Within PBEsol, NiGe₂ (Fm3̄m) is found to have a lowest Γ-point phonon frequency excluding acoustic modes (imaginary reported as negative) of 182.7 cm⁻¹, an electron-phonon coupling parameter of 0.388 and an electronic mean free path ℓ at 300 K of 9.530 nm.

KGaSe₂ (C2/c) was studied in PET-OMAD-S (machine-learned potential), where its incompressibility equals 16 GPa.

Within r2SCAN0, Cd₄Pb₂Se₅Te (P3m1) (at a pressure of 0.5 GPa) is found to have a mean atomic volume of 32 Å^3/atom.

WRh (P4/mmm) was studied in LDA, where its electronic DOS in a window of about ±0.2 eV centered on the Fermi energy equals 0.475 states/eV per atom and its Fermi velocity averaged over the Fermi surface equals 7.521 10⁵ m/s.

Within HSE06, SiC (P3m1) (-1.5% uniaxial deformation along [112̄0]) is found to have a lowest Γ-point phonon frequency excluding acoustic modes (imaginary reported as negative) of 169.5 cm⁻¹.

Within r2SCAN, ScSbSe (P4/nmm) (+3% uniaxial strain along [001]) is found to have an electronic DOS in a window of about ±0.2 eV centered on the Fermi energy of 0.413 states/eV per atom, an elastic strain energy of 6.313 meV atom⁻¹ and a σ (uniaxial, tension positive) of 2.725 GPa.

Within SevenNet-0 (machine-learned potential), PbSnSSe (C2/m) is found to have an incompressibility of 47 GPa.

Within r2SCAN+SOC, Rb₂Ag₂SeTe (P6̄m2) ((101̄0) in-plane biaxial strain of -2%) (remark: doubtful: the gap is so narrow that the bands may be crossed or inverted) is found to have a calculated energy gap of 0.1 eV.

Within EAM (force field), L12 Pt3Ag (Pm-3m) (+2% uniaxial strain along [110], other dimensions held) is found to have an elastic strain energy of 6.078 meV atom⁻¹ and a σ (uniaxial, tension positive) of 6.099 GPa.

Tl₂Ga₂S₃Te (P3m1) (at a pressure of 1 GPa) was studied in r2SCAN+D3(BJ), where its lowest Γ-point phonon frequency excluding acoustic modes (imaginary reported as negative) equals 20.25 cm⁻¹.

Within PBEsol, TiTa (P4/mmm) is found to have a mean atomic volume of 17 Å^3/atom.

Ba2AuO3 (Immm) was studied in vdW-DF-cx, where its electronic DOS in a window of about ±0.2 eV centered on the Fermi energy equals 0.075 states/eV per atom.

InGaSbP (P4/nmm) was studied in r2SCAN+SOC, where its E_form equals 0.1 eV atom⁻¹.

Within HSEsol, CdAlSiN₃ (P2₁) is found to have a calculated direct band gap of 4.246 eV, a hole conductivity effective mass (directional harmonic mean) of 1.312 mₑ, a Hill shear modulus of 111.8 GPa, an E_Hill of 285.0 GPa, a νH of 0.274 and an aggregate compressional wave velocity VP of 8.298 km/s.

PbTiF₆ (Fm3̄m) (ε = +3% along [001], all other strain components zero) was studied in PBEsol, where its lowest Γ-point phonon frequency excluding acoustic modes (imaginary reported as negative) equals 19.20 cm⁻¹, its orientationally averaged electronic relative permittivity εr,∞ equals 2.485, its directionally averaged long-wavelength refractive index equals 1.576 and its Δn (ne − no) equals -0.005.

CoNi₂Ag (R3̄m) was studied in HSE06 (remark: doubtful: the cells may be in different spin or electronic states, so their differences needn't come from the stated change), where its E_form equals 0.1 eV atom⁻¹.